At the PBE level, a neutral Pt-on-Ge antisite defect (Pt_Ge) (9-fold site) in ZrPtGe2 (No. 31) (relative to the pure elements, supercell of 32 atoms) (remark: doubtful: it includes the strain energy of another functional's geometry) shows a formation energy of -0.4 eV. According to r2SCAN+D3(BJ)-ATM, an atomically thin sheet of MoPBr (No. 186) (2-layer stack) (remark: doubtful) has a work function of 5.9 eV. According to PBE, the (010) surface plane of Si2CGe (No. 8) (8.6 Å slab) has an ionization energy of 4.9 eV. At the PBE level, the (110) surface plane of zincblende AlSb (10.9 Å slab) (remark: doubtful: it includes the strain energy of another functional's geometry) shows a surface energy of 0.5 J/m².